Calculated properties

1. InAl₂PAs₂ [I4̄m2], ε_[110] = -2%, uniaxial: HSE06 hybrid DFT calculated energy band gap 1.9 eV